{"formula": "an O vacancy with added H near the interface of SiO2 on Si0.75Ge0.25(001) strained to Si", "case": "0.4 Å into the amorphous SiO2 from interface 1", "xc": "HISS", "remark": "one site in one model; its depth differs with its charge; the same calculation in HSE06 missed its lab check", "transition level above valence band of Si0.75Ge0.25 (+1/0) [eV]": 0.49}